First-principles data

At the ωB97X-D3(BJ) level, the reaction of Al(CH3)2Cl with Si2H6 to form Al(SiH3)(CH3)2 and SiH3Cl in the gas phase shows an Al-Si distance (new bond, first product) of 2.45 Å, a MBO(Al–Si) for the new bond in the first product of 0.90, a Hirshfeld charge q(Al) in the first product of 0.51 e, a r(Si–Cl) for the bond formed in the second product of 2.05 Å, a MBO(Si–Cl) for the new bond in the second product of 1.13 and a Si Hirshfeld charge (product 2) of 0.34 e. According to ωB97X-D3(BJ), gaseous Al(SiH3) (name: (silyl)aluminium) has an Al–Si distance of 2.544 Å.